DFT results

dysprosium cesium selenide DyCsSe2 [R-3m, #166] | DFT-PBEsol | energy of formation: -1.70 eV/atom